Calculated properties

When tetragonal Mg₃STe₂ (I-4m2) is calculated with MACE-MPA-0 (machine-learned potential), the elastic constant C44 is 19.11 GPa, the Poisson's ratio (Voigt–Reuss–Hill average) is 0.344, the aggregate compressional wave velocity V_P is 4.354 km s⁻¹, the polycrystalline shear wave velocity is 2.124 km s⁻¹ and the Debye temperature from elastic constants is 227.5 K. We ran PBEsol on monoclinic Mn₅S₈ (C2/m) and found that its magnetic moment per atom is 0.14 Bohr magnetons per atom. When rhombohedral Al₂Sc₅N₇ (R-3m) (-1% uniaxial strain along [0001]) is calculated with PET-MAD-S 1.6 (machine-learned potential), the strain energy per atom is 1.531 meV/atom and the σ (uniaxial, tension positive) is -4.628 GPa. When GaAlAsSb (R3m) is calculated with PBE, the volume is 26.7 Å³ per atom. When rhombohedral Zn₄CdYSm₂ (R-3m) is calculated with PET-OMat-S (machine-learned potential), the shear modulus (VRH average) is 24.85 GPa, the Young's modulus (Voigt–Reuss–Hill average) is 65.22 GPa, the elastic constant C11 is 95.06 GPa, the elastic constant C12 is 50.13 GPa, the elastic constant C13 is 33.01 GPa and the elastic constant C33 is 100.1 GPa. We ran MACE-MPA-0 (machine-learned potential) on rhombohedral Ni₃Y₂SbCl (R3m) and found that its volume is 18.8 Å³ per atom. We ran PBE on hexagonal ordered W₀.₅Mo₀.₅OS (P-6m2) (at 6 GPa) and found that its D(E) averaged from about 0.2 eV below to about 0.2 eV above E_F is 0.111 states/eV per atom. We ran LDA on a two-dimensional crystal of bismuth(III) chloride (+1.6% uniaxial strain in its plane, at right angles to a shortest lattice vector) and found that its EA is 4.53 eV. When monoclinic ordered Sn₀.₁₂₅Si₀.₈₇₅C (Pm) (+1.5% shear strain between [010] and [100]) is calculated with HSE06@PBE, the calculated smallest direct gap is 2.534 eV. When rhombohedral In₃SbTe₆ (R3m) (on the lattice of Bi3SbTe6) is calculated with rev-vdW-DF2, the D(E) averaged from about 0.2 eV below to about 0.2 eV above E_F is 0.355 states/eV per atom. We ran vdW-DF-cx on orthorhombic Bi₂Cu₃Ag₃ (Pmm2) (+3% biaxial strain in the (001) plane) and found that its D(E) averaged from about 0.2 eV below to about 0.2 eV above E_F is 0.345 states/eV per atom, its strain energy per atom is 8.849 meV/atom and its average in-plane stress (σ_xx + σ_yy)/2 (tensile > 0) is 2.987 GPa. When rhombohedral Cu₅AuCl₆ (R3) is calculated with PBEsol+D3 (remark: doubtful: it includes the strain energy of another functional's geometry), the heat of formation is -0.29 eV/atom.